Simulation summary

With r²SCAN+rVV10, we obtain for 2H-MoTe2:Si (P63/mmc, [Si] = 5.4×10²⁰ cm⁻³, 2.08% of Te sites) (neutral impurities arranged periodically in the bulk layered host, at the pure host's r2SCAN+rVV10 lattice constants) (remark: not checked against measurements) an average linear lattice expansion if the cell were free to relax of 0.000 %, a Δc/c upon cell relaxation of -0.100 %, a strain ⊥ c expected on cell optimisation of 0.050 %, a relative change in lattice parameter per unit dopant concentration of 0.00 Å3 and a calculated ΔEg from dopant-induced strain only of -0.007 eV. With r²SCAN, we obtain for GaP (space group F-43m) doped with C to 1.5×10²¹ cm⁻³ (6.25% substitution of P) (periodic neutral impurities, r2SCAN lattice of the undoped host) (remark: not checked against measurements) an average linear lattice expansion if the cell were free to relax of -0.984 %, a relative change in lattice parameter per unit dopant concentration of -6.38 Å3 and a calculated ΔEg from dopant-induced strain only of -0.050 eV. Calculations on Ge-doped anatase TiO2 (I41/amd) with 1.56% of the Ti sites substituted (4.6×10²⁰ cm⁻³) (periodic neutral impurities, r2SCAN lattice of the undoped host) with r²SCAN (remark: not checked against measurements) yield an average linear lattice expansion if the cell were free to relax of -0.039 %, a Δc/c upon cell relaxation of -0.003 %, a strain ⊥ c expected on cell optimisation of -0.057 %, a relative change in lattice parameter per unit dopant concentration of -0.85 Å3 and a calculated ΔEg from dopant-induced strain only of 0.004 eV. Calculations on Pb-doped β-Ga2O3 (C2/m, 1.67% of Ga sites substituted, 6.3×10²⁰ cm⁻³) (q = 0 dopants repeated periodically, site bonded to 6 O, r2SCAN lattice constants of the undoped host, Cₛ site symmetry) with r²SCAN (remark: not checked against measurements; another form is close in energy, and other methods may prefer it) yield an average linear lattice expansion if the cell were free to relax of 0.326 %, a fractional change in lattice parameter a upon cell relaxation of 0.368 %, a free-cell lattice strain along b of 0.405 %, a linear strain along the a×b direction for a fully relaxed cell of 0.207 %, a relative change in lattice parameter per unit dopant concentration of 5.14 Å3 and a calculated ΔEg from dopant-induced strain only of -0.077 eV. Calculations on anatase TiO2 (I41/amd) with Ge/(Ge+Ti) = 6.25% (1.8×10²¹ cm⁻³) (periodic neutral impurities, r2SCAN lattice of the undoped host) with r²SCAN (remark: not checked against measurements) yield an average linear lattice expansion if the cell were free to relax of -0.149 %, a Δc/c upon cell relaxation of 0.050 %, a strain ⊥ c expected on cell optimisation of -0.248 %, a relative change in lattice parameter per unit dopant concentration of -0.81 Å3 and a calculated ΔEg from dopant-induced strain only of 0.018 eV. Calculations on InAlP2 (P-4m2) with Sn on 12.5% of the In sites (1.4×10²¹ cm⁻³) (ordered alloy, periodic array of neutral dopants, at the undoped r2SCAN lattice) with r²SCAN (remark: not checked against measurements; rough, as the carriers share unlike valleys) yield an average linear lattice expansion if the cell were free to relax of 0.110 %, a Δc/c upon cell relaxation of 0.591 %, a strain ⊥ c expected on cell optimisation of -0.130 %, a relative change in lattice parameter per unit dopant concentration of 0.81 Å3 and a calculated ΔEg from dopant-induced strain only of -0.019 eV. Calculations on GaSb (F-43m) with Te replacing 3.12% of the Sb atoms (5.5×10²⁰ cm⁻³) (periodic dopants (q = 0), undoped r2SCAN+rVV10 cell) with r²SCAN (remark: rough, as the carriers share unlike valleys) yield an average linear lattice expansion if the cell were free to relax of 0.214 % and a relative change in lattice parameter per unit dopant concentration of 3.90 Å3. With r²SCAN+rVV10, we obtain for F-substituted 2H-MoS2 (P63/mmc, 6.25% of the S sublattice, 2.3×10²¹ dopants/cm³) (bulk layered crystal, periodic array of neutral dopants, at the undoped r2SCAN+rVV10 lattice, site symmetry m) (remark: not checked against measurements; another form is close in energy, and other methods may prefer it) an average linear lattice expansion if the cell were free to relax of -0.277 %, a Δc/c upon cell relaxation of -0.358 %, a strain ⊥ c expected on cell optimisation of -0.236 %, a relative change in lattice parameter per unit dopant concentration of -1.20 Å3 and a calculated ΔEg from dopant-induced strain only of -0.015 eV. With r²SCAN, we obtain for hexagonal GaN (P63mc) in which Cl substitutes for 1.39% of the N (dopant concentration 6.1×10²⁰ cm⁻³) (periodic neutral impurities, r2SCAN lattice of the undoped host) (remark: not checked against measurements) an average linear lattice expansion if the cell were free to relax of 0.485 %, a Δc/c upon cell relaxation of 0.586 %, a strain ⊥ c expected on cell optimisation of 0.434 %, a relative change in lattice parameter per unit dopant concentration of 7.94 Å3 and a calculated ΔEg from dopant-induced strain only of -0.103 eV. With r²SCAN, we obtain for diamond (Fd-3m) with Sn_C defects at a concentration of 5.5×10²¹ cm⁻³ (site fraction 3.12%) (periodic neutral impurities, r2SCAN lattice of the undoped host) an average linear lattice expansion if the cell were free to relax of 3.266 % and a relative change in lattice parameter per unit dopant concentration of 5.89 Å3. Calculations on SiGe (space group F-43m) doped with Se to 1.5×10²¹ cm⁻³ (6.25% substitution of Ge) (ordered alloy, neutral dopants in a periodic supercell, undoped r2SCAN lattice parameters) with r²SCAN (remark: not checked against measurements) yield an average linear lattice expansion if the cell were free to relax of 0.237 %, a relative change in lattice parameter per unit dopant concentration of 1.62 Å3 and a calculated ΔEg from dopant-induced strain only of 0.011 eV. With r²SCAN+rVV10, we obtain for silicon-doped γ-InSe, R3m, with Si substituting for 6.25% of the In atoms (1.1×10²¹ /cm³) (bulk layered crystal, periodic array of neutral dopants, site beside 3 Se and 1 In (in its layer's upper half, along z), at the undoped r2SCAN+rVV10 lattice, site symmetry 3m) (remark: not checked against measurements; another form is close in energy, and other methods may prefer it; rough, as the carriers share unlike valleys) an average linear lattice expansion if the cell were free to relax of -0.255 %, a Δc/c upon cell relaxation of -0.735 %, a strain ⊥ c expected on cell optimisation of -0.015 %, a relative change in lattice parameter per unit dopant concentration of -2.40 Å3 and a calculated ΔEg from dopant-induced strain only of -0.038 eV.